DFT (r2SCAN) predicts that Zn$_{4}$Li$_{4}$AsP$_{3}$ (P$\bar{4}$3m, #215) has an electron effective mass of 0.30 m_0.